DFT results

Ti₃N (space group P6₃22)
functional: PBEsol
calculated VBM–CBM gap: 0.00 eV